Formula  System  Method  Remark  Result
clean tungsten (110) surface  reaction [C6H5N]H* + Ta(NMe2)5 → [C6H5N]Ta(NMe2)4* + HNMe2 (Ta(NMe2)5 = pentakis(dimethylamido)tantalum) at a full inhibitor layer of aniline (bound by aniline → C6H6N* + ½ H2; 2.0 per nm²), 1.48 nm² cell, gas at 10 Pa  transition-state theory on r2SCAN+rVV10  not checked against measurements; an unconfirmed saddle; with estimated vibrations  log₁₀ of the net reaction rate per surface site (s⁻¹) at 150 °C, side reactions ignored -1.4; log₁₀ of the net reaction rate per surface site (s⁻¹) at 250 °C, side reactions ignored -2.4; log₁₀ of the net reaction rate per surface site (s⁻¹) at 350 °C, side reactions ignored -3.0
hydroxylated m-ZrO2(-111), bridging OH coverage 4.5 nm⁻²  reaction O-H* + MoO2Br2 → O-MoO2Br* + HBr, 1.33 nm² cell, gas at 10 Pa  transition-state theory on HSE06-D3(BJ)//r2SCAN+rVV10  r2SCAN+rVV10 missed its lab check on sticking probabilities; includes a rearrangement of the surface; the adsorbed molecule has a nearly broken bond; with estimated vibrations  log₁₀ of the net reaction rate per surface site (s⁻¹) at 150 °C, side reactions ignored 4.1; log₁₀ of the net reaction rate per surface site (s⁻¹) at 250 °C, side reactions ignored 4.1; log₁₀ of the net reaction rate per surface site (s⁻¹) at 350 °C, side reactions ignored 4.1; log₁₀ of the net reaction rate per surface site (s⁻¹) at 450 °C, side reactions ignored 4.1
amorphous Si3N4 with 4.3×10¹⁴ cm⁻² NH2 and 4.3×10¹⁴ cm⁻² NH  reaction Mo(CO)6 → MoC6O6(NH2)* (in which the surface's Si-N bond parts, with what it took from the surface in brackets) at a full inhibitor layer of pivalic acid (bound by tBuCOOH + NH2* → C5H9O2* + NH3; 3.4 per nm²), 1.16 nm² cell, gas at 10 Pa  transition-state theory on ωB97M-V//r2SCAN+rVV10  not checked against measurements; from a constrained structure, not a true saddle; its edge-sharing tetrahedra may be unusually reactive; one patch of a glass that a learned potential made; the final products' energy is unknown; the slab has a lower form; with estimated vibrations  log₁₀ of the net reaction rate per surface site (s⁻¹) at 150 °C, side reactions ignored -56.6; log₁₀ of the net reaction rate per surface site (s⁻¹) at 250 °C, side reactions ignored -45.9; log₁₀ of the net reaction rate per surface site (s⁻¹) at 350 °C, side reactions ignored -38.6
amorphous SiO2 surface with an OH density of 4.1 nm⁻²  reaction O-H* + RuO4 → O-RuO3(OH)* at a full inhibitor layer of methanesulfonic acid (bound by MeSO3H + OH* → CH3SO3* + H2O; 3.4 per nm²), 1.45 nm² cell, gas at 10 Pa  transition-state theory on r2SCAN+rVV10  not checked against measurements; one patch of a glass that a learned potential made; the product can fall back, so it assumes a further step that takes 1 s; the slab has a lower form; with estimated vibrations  log₁₀ of the net reaction rate per surface site (s⁻¹) at 150 °C, side reactions ignored -28.8; log₁₀ of the net reaction rate per surface site (s⁻¹) at 250 °C, side reactions ignored -25.6; log₁₀ of the net reaction rate per surface site (s⁻¹) at 350 °C, side reactions ignored -23.4
amorphous HfO2 surface with an OH density of 6.7 nm⁻²  reaction O-H* + Hf(NMe2)4 → O-Hf(NMe2)3* + HNMe2 (Hf(NMe2)4 = tetrakis(dimethylamido)hafnium) at a full inhibitor layer of aniline (bound by aniline + OH* → C6H6N* + H2O; 4.2 per nm²), less one molecule per cell,, 1.19 nm² cell, gas at 10 Pa  transition-state theory on HSE06-D3(BJ)//r2SCAN+rVV10  not checked against measurements; a surface atom is drawn up, over an unknown barrier; an unconfirmed saddle; one patch of a glass that a learned potential made; with estimated vibrations  log₁₀ of the net reaction rate per surface site (s⁻¹) at 150 °C, side reactions ignored -10.7; log₁₀ of the net reaction rate per surface site (s⁻¹) at 250 °C, side reactions ignored -9.8; log₁₀ of the net reaction rate per surface site (s⁻¹) at 350 °C, side reactions ignored -9.2
clean ruthenium (0001) surface  reaction RuO4 → RuO3* + O* at a full inhibitor layer of ethanol (bound by EtOH → C2H5O* + ½ H2; 5.7 per nm²), less one molecule per cell,, 1.57 nm² cell, gas at 10 Pa  transition-state theory on r2SCAN+rVV10  not checked against measurements; an unconfirmed saddle; other bonds change too; the adsorbed precursor is ionized, so this holds only at about one per cell; the inhibitors move aside, over an unknown barrier; with estimated vibrations  log₁₀ of the net reaction rate per surface site (s⁻¹) at 150 °C, side reactions ignored 4.3; log₁₀ of the net reaction rate per surface site (s⁻¹) at 250 °C, side reactions ignored 4.3; log₁₀ of the net reaction rate per surface site (s⁻¹) at 350 °C, side reactions ignored 4.2
clean copper (111) surface  reaction Zr(NMe2)4 → C8H23N4Zr* + H* (by C-H scission; Zr(NMe2)4 = tetrakis(dimethylamido)zirconium) at a full inhibitor layer of butanethiol (bound by BuSH → C4H9S* + ½ H2; 6.1 per nm²), less one molecule per cell,, 1.48 nm² cell, gas at 10 Pa  transition-state theory on r2SCAN+rVV10  not checked against measurements; a product has no bond to the surface, and might desorb; with estimated vibrations  log₁₀ of the net reaction rate per surface site (s⁻¹) at 150 °C, side reactions ignored -29.6; log₁₀ of the net reaction rate per surface site (s⁻¹) at 250 °C, side reactions ignored -24.8; log₁₀ of the net reaction rate per surface site (s⁻¹) at 350 °C, side reactions ignored -21.5
amorphous Al2O3 with 7.2 OH per nm²  reaction [C4H12NSi]* + Ru(tmm)(CO)3 → [C4H12NSi]Ru(tmm)(CO)2* + CO (Ru(tmm)(CO)3 = tricarbonyl(trimethylenemethane)ruthenium) at a full inhibitor layer of bis(dimethylamino)dimethylsilane (bound by SiMe2(NMe2)2 + H* → SiC4H12N* + C2H7N; 1.8 per nm²), less one molecule per cell,, 1.11 nm² cell, gas at 10 Pa  transition-state theory on HSE06-D3(BJ)//r2SCAN+rVV10  not checked against measurements; an unconfirmed saddle; one patch of a glass that a learned potential made; the slab has a lower form; with estimated vibrations  log₁₀ of the net reaction rate per surface site (s⁻¹) at 150 °C, side reactions ignored -16.9; log₁₀ of the net reaction rate per surface site (s⁻¹) at 250 °C, side reactions ignored -13.7; log₁₀ of the net reaction rate per surface site (s⁻¹) at 350 °C, side reactions ignored -11.5
amorphous WO3, OH coverage 4.1 nm⁻² (native WOx model)  reaction O-H* + Hf(MeCp)2Me2 → O-Hf(MeCp)2Me* + CH4 (Hf(MeCp)2Me2 = dimethylbis(methylcyclopentadienyl)hafnium), 1.46 nm² cell, gas at 10 Pa  transition-state theory on HSE06-D3(BJ)//r2SCAN+rVV10  r2SCAN+rVV10 missed its lab check on sticking probabilities; one patch of a glass that a learned potential made  log₁₀ of the net reaction rate per surface site (s⁻¹) at 150 °C, side reactions ignored 4.1; log₁₀ of the net reaction rate per surface site (s⁻¹) at 250 °C, side reactions ignored 4.1; log₁₀ of the net reaction rate per surface site (s⁻¹) at 350 °C, side reactions ignored 4.0; log₁₀ of the net reaction rate per surface site (s⁻¹) at 450 °C, side reactions ignored 3.8
Cu2O(100) with 5.6 bridging OH per nm² (a model of copper's native oxide)  reaction [C4H9O3P]H* + Ru(EtCp)2 → [C4H9O3P]Ru(EtCp)* + EtCpH (Ru(EtCp)2 = bis(ethylcyclopentadienyl)ruthenium) at a full inhibitor layer of butylphosphonic acid (bound by BuPO3H2 + OH* → PC4H10O3* + H2O; 5.6 per nm²), less one molecule per cell,, 1.43 nm² cell, gas at 10 Pa  transition-state theory on HSE06-D3(BJ)//r2SCAN+rVV10  not checked against measurements; from a constrained structure, not a true saddle; the final products' energy is unknown; the reference layer relaxed to a lower form; with estimated vibrations  log₁₀ of the net reaction rate per surface site (s⁻¹) at 150 °C, side reactions ignored -56.2; log₁₀ of the net reaction rate per surface site (s⁻¹) at 250 °C, side reactions ignored -45.5; log₁₀ of the net reaction rate per surface site (s⁻¹) at 350 °C, side reactions ignored -38.2
clean TiN(100) surface  reaction MoF6 → MoF6* (between the inhibitors) at a full inhibitor layer of butylphosphonic acid (bound by BuPO3H2 → PC4H10O3* + ½ H2; 5.6 per nm²), less one molecule per cell,, 1.78 nm² cell, gas at 10 Pa  transition-state theory on r2SCAN+rVV10  not checked against measurements; from a constrained structure, not a true saddle; the adsorbed precursor is ionized, so this holds only at about one per cell; the top may be a constrained point on the way into the layer; with estimated vibrations  log₁₀ of the net reaction rate per surface site (s⁻¹) at 250 °C, side reactions ignored 4.2; log₁₀ of the net reaction rate per surface site (s⁻¹) at 400 °C, side reactions ignored 4.1; log₁₀ of the net reaction rate per surface site (s⁻¹) at 550 °C, side reactions ignored 4.1
clean cobalt (0001) surface  reaction Ru(EtCp)2 → C14H17Ru* + H* (by C-H scission; Ru(EtCp)2 = bis(ethylcyclopentadienyl)ruthenium) at a full inhibitor layer of aniline (bound by aniline → C6H6N* + ½ H2; 2.0 per nm²), 1.47 nm² cell, gas at 10 Pa  transition-state theory on rev-vdW-DF2//r2SCAN+rVV10  not checked against measurements; assumes that the H is carried off; the inhibitors move aside, over an unknown barrier; with estimated vibrations  log₁₀ of the net reaction rate per surface site (s⁻¹) at 150 °C, side reactions ignored -2.1; log₁₀ of the net reaction rate per surface site (s⁻¹) at 250 °C, side reactions ignored -2.0; log₁₀ of the net reaction rate per surface site (s⁻¹) at 350 °C, side reactions ignored -1.8